Crystal & Symmetry & Method & Atomic volume [A^3/atom] \\
\hline
NaMn2CrCl8 & P2/m & r2SCAN+U & 22 \\